{"compound": "TiN(100) (clean surface)", "system": "reaction [C4H9S]* + Mo(PhEt)2 → [C4H9S]Mo(PhEt)* + PhEt (Mo(PhEt)2 = bis(ethylbenzene)molybdenum) at a full inhibitor layer of butanethiol (bound by BuSH → C4H9S* + ½ H2; 5.6 per nm²), less one molecule per cell,, 1.78 nm² cell, gas at 10 Pa", "method": "transition-state theory on optB88-vdW//r2SCAN+rVV10", "remark": "not checked against measurements; a structure isn't fully relaxed; from a constrained structure, not a true saddle; the reference layer relaxed to a lower form; with estimated vibrations", "log10 of the reactive sticking coefficient at 250 °C": -30.9}
{"compound": "gas-phase conversion of IrH(CO)₄ to Ir(SiH₃)(CO)₄ via silylation by Si₂H₆ with release of SiH₄", "method": "transition-state theory with Eckart tunneling on ωB97M-V//ωB97X-D3(BJ)", "remark": "not checked against measurements", "log10 P_rxn (per collision, T = 100 °C, high-pressure limit)": -37.9, "log10 P_rxn (per collision, T = 200 °C, high-pressure limit)": -30.9, "log10 P_rxn (per collision, T = 300 °C, high-pressure limit)": -26.2, "log10 P_rxn (per collision, T = 400 °C, high-pressure limit)": -22.9}
{"compound": "addition MoOCl₃(g) + H₂O(g) → Mo(OH)₂Cl₃(g)", "method": "transition-state theory with Eckart tunneling on ωB97M-V//ωB97X-D3(BJ)", "remark": "not checked against measurements; may be far slower at low pressure", "log10 P_rxn (per collision, T = 100 °C, high-pressure limit)": -15.7, "log10 P_rxn (per collision, T = 200 °C, high-pressure limit)": -13.5, "log10 P_rxn (per collision, T = 300 °C, high-pressure limit)": -12.0, "log10 P_rxn (per collision, T = 400 °C, high-pressure limit)": -10.9}
{"compound": "amorphous SiO2 with 4.1 OH per nm², carrying the product of O-H* + MoO2Br2 → O-MoO2Br* + HBr", "system": "reaction MoO2Br* + H2 → MoHO2* + HBr, 1.45 nm² cell, gas at 10 Pa", "method": "transition-state theory on HSE06-D3(BJ)//r2SCAN+rVV10", "remark": "not checked against measurements; no saddle was found; one patch of a glass that a learned potential made; the reference surface relaxed to a lower form; the slab has a lower form", "log10 of the reactive sticking coefficient at 250 °C": -12.6}
{"compound": "gas-phase reaction MoOCl4 + HOSiH2OSiH2OH → Mo(OSiH2OSiH2OH)(OH)Cl4", "system": "second reactant: a molecular model of a pair of neighbouring silanols; surface modeled: silica", "method": "transition-state theory with Eckart tunneling on ωB97M-V//ωB97X-D3(BJ) (ωB97X-V for some structures)", "remark": "not checked against measurements; a proton relay through the neighboring OH wasn't searched, and can be far lower", "log10 P_rxn (per collision, T = 100 °C, high-pressure limit)": -20.0, "log10 P_rxn (per collision, T = 200 °C, high-pressure limit)": -17.2, "log10 P_rxn (per collision, T = 300 °C, high-pressure limit)": -15.4, "log10 P_rxn (per collision, T = 400 °C, high-pressure limit)": -14.1}
{"compound": "clean Mo(110) surface", "system": "reaction GaCl3 → Ga* + Cl* + Cl* + Cl* (in which further bonds part too), 1.12 nm² cell, gas at 10 Pa", "method": "transition-state theory on optB88-vdW//r2SCAN+rVV10", "remark": "r2SCAN+rVV10 missed its lab check on sticking probabilities; a lower, reacted state exists; an upper limit; no saddle was found", "log10 of the reactive sticking coefficient at 250 °C": 0.0}
{"compound": "gas-phase conversion of MoOCl₃ to MoOCl₂I via protonolysis by HI with release of HCl", "method": "transition-state theory with Eckart tunneling on ωB97M-V//ωB97X-D3(BJ)", "remark": "this method missed its lab check on rates", "log10 P_rxn (per collision, T = 100 °C, high-pressure limit)": -4.6, "log10 P_rxn (per collision, T = 200 °C, high-pressure limit)": -4.5, "log10 P_rxn (per collision, T = 300 °C, high-pressure limit)": -4.5, "log10 P_rxn (per collision, T = 400 °C, high-pressure limit)": -4.4}
{"compound": "Co native oxide surface model: wurtzite CoO(0001), 5.7 OH/nm², all bridging", "system": "reaction BuPO3H2 → O2P(OH)Bu* + H* (by O-H scission; BuPO3H2 = butylphosphonic acid), 1.40 nm² cell, gas at 10 Pa", "method": "transition-state theory on r2SCAN+rVV10", "remark": "this method missed its lab check on sticking probabilities; an upper limit; no saddle was found", "log10 of the reactive sticking coefficient at 250 °C": 0.0}
{"compound": "amorphous Al₂O₃ film surface with an areal OH density of 7.2/nm²", "system": "reaction OH* + MeSH → SMe* + H2O (MeSH = methanethiol), 1.11 nm² cell, gas at 10 Pa", "method": "transition-state theory on r2SCAN+rVV10", "remark": "this method missed its lab check on sticking probabilities; no saddle was found; one patch of a glass that a learned potential made; the slab has a lower form", "log10 of the reactive sticking coefficient at 250 °C": -7.5}
{"compound": "gas-phase reaction between MoOCl₄ and CH₃ yielding MoOCl₃ and CH₃Cl by abstraction", "method": "transition-state theory with Eckart tunneling on ωB97M-V//ωB97X-D3(BJ)", "remark": "not checked against measurements; overstated, as the saddle lies below the reactants", "log10 P_rxn (per collision, T = 100 °C, high-pressure limit)": -2.4, "log10 P_rxn (per collision, T = 200 °C, high-pressure limit)": -2.4, "log10 P_rxn (per collision, T = 300 °C, high-pressure limit)": -2.4, "log10 P_rxn (per collision, T = 400 °C, high-pressure limit)": -2.4}
{"compound": "gas-phase protolysis WH2Cp2 + HCOOH → WH(HCOO)Cp2 + H2", "method": "transition-state theory with Eckart tunneling on ωB97M-V//ωB97X-D3(BJ)", "remark": "this method missed its lab check on rates", "log10 P_rxn (per collision, T = 100 °C, high-pressure limit)": -25.3, "log10 P_rxn (per collision, T = 200 °C, high-pressure limit)": -21.0, "log10 P_rxn (per collision, T = 300 °C, high-pressure limit)": -18.1, "log10 P_rxn (per collision, T = 400 °C, high-pressure limit)": -16.0}
{"compound": "clean Ru(0001) surface", "system": "reaction RuO4 → RuO3* + O* at a full inhibitor layer of isopropanol (bound by iPrOH → C3H7O* + ½ H2; 3.8 per nm²), 1.57 nm² cell, gas at 10 Pa", "method": "transition-state theory on r2SCAN+rVV10", "remark": "not checked against measurements; an upper limit; the inhibitors move aside, over an unknown barrier; with estimated vibrations", "log10 of the reactive sticking coefficient at 250 °C": 0.0}
{"compound": "the gas-phase reaction MoO2Br2 + SiH(NH2)3 → MoH(O)2Br + SiBr(NH2)3", "system": "second reactant: a molecular model of a hydride on nitride; surface modeled: silicon nitride", "method": "transition-state theory with Eckart tunneling on ωB97M-V//ωB97X-D3(BJ) (ωB97X-V for some structures)", "remark": "not checked against measurements; another of the model's groups binds in the highest saddle, which may lie too low", "log10 P_rxn (per collision, T = 100 °C, high-pressure limit)": -10.2, "log10 P_rxn (per collision, T = 200 °C, high-pressure limit)": -9.5, "log10 P_rxn (per collision, T = 300 °C, high-pressure limit)": -9.1, "log10 P_rxn (per collision, T = 400 °C, high-pressure limit)": -8.8}
{"compound": "gas-phase reaction MoOF4 + Si(OH)(NH2)3 → MoO(OSi(NH2)3)F3 + HF", "system": "second reactant: a molecular model of a silanol on nitride; surface modeled: silicon nitride", "method": "transition-state theory with Eckart tunneling on ωB97M-V//ωB97X-D3(BJ)", "remark": "not checked against measurements", "log10 P_rxn (per collision, T = 100 °C, high-pressure limit)": -5.8, "log10 P_rxn (per collision, T = 200 °C, high-pressure limit)": -5.9, "log10 P_rxn (per collision, T = 300 °C, high-pressure limit)": -6.0, "log10 P_rxn (per collision, T = 400 °C, high-pressure limit)": -6.0}
{"compound": "the gas-phase ligand exchange TiF4 + SiH2Cl2 → TiHF3 + SiHCl2F", "method": "transition-state theory with Eckart tunneling on ωB97M-V//ωB97X-D3(BJ)", "remark": "not checked against measurements", "log10 P_rxn (per collision, T = 100 °C, high-pressure limit)": -18.4, "log10 P_rxn (per collision, T = 200 °C, high-pressure limit)": -15.6, "log10 P_rxn (per collision, T = 300 °C, high-pressure limit)": -13.8, "log10 P_rxn (per collision, T = 400 °C, high-pressure limit)": -12.5}
{"compound": "clean W(110) surface", "system": "reaction EtSH → SEt* + H* (by S-H scission; EtSH = ethanethiol), 1.13 nm² cell, gas at 10 Pa", "method": "transition-state theory on r2SCAN+rVV10", "remark": "this method missed its lab check on sticking probabilities; an upper limit; no saddle was found", "log10 of the reactive sticking coefficient at 250 °C": 0.0}